Simulation summary

| Crystal | Space group | System | Functional | Remark | Surface energy [J/m²] |
|---|---|---|---|---|---|
| (10-10) Zr3CN2 surface | No. 164 | 5.6 Å thin film | DFT-LDA | doubtful: it includes the strain energy of another functional's geometry | 3.28 |